Simulation summary

trigonal VGaInF6 (space group P312, no. 149)
functional: r2SCAN+U
mean Bader effective charge QB of In: 0.99 e
mean Bader effective charge QB of Ga: 2.18 e
mean Bader effective charge QB of V: 1.62 e
mean Bader effective charge QB of F: -0.80 e

tetragonal Sn2Ni7SiP2 (space group I4/mmm, no. 139)
functional: r2SCAN
ΔEf: -0.34 eV/atom

Ba2Zn2In (space group Immm)
functional: r2SCAN
ε2 at 0.5 eV excluding the intraband (Drude) term: 27
ε2 at 0.75 eV excluding the intraband (Drude) term: 29
ε2 at 1 eV excluding the intraband (Drude) term: 28
ε2 at 1.25 eV excluding the intraband (Drude) term: 26
ε2 at 1.5 eV excluding the intraband (Drude) term: 25
ε2 at 2 eV excluding the intraband (Drude) term: 14

C15H20O4S (space group P-1)
functional: r2SCAN+rVV10
dNN(H–O): 0.97 angstrom
dNN(C–H): 1.08 angstrom
NN C–C separation: 1.39 angstrom
dNN(C–O): 1.42 angstrom
dNN(O–S): 1.45 angstrom